r²SCAN+rVV10//rev-vdW-DF2 predicts that the reaction CH3C(CH2)C(CH3)CH2O* + O* → CH3C(CH2)C(CH3)CHO* + OH* on the Ru(10-15) surface (remark: the same calculation in rev-vdW-DF2 missed its lab check) has an E_a relative to separately adsorbed reactants of 1.73 eV.